Computed values

formula  space group  functional  result
C12H20N2O6  P-1  HSE06  calculated direct band gap 6.23 eV; calculated Eg^SOC 6.15 eV
Pd2O3 (palladium(III) oxide)  Cmmm  r²SCAN  wavelength of the dip in R(λ) 460 nm; reflectance at the dip 39 %